Within r²SCAN, Na2Be2Ni7ScAl12O36 (Pm) (elements: Al and Ni) is found to have a lowest E_f(Al_Ni + Ni_Al) of -0.24 eV.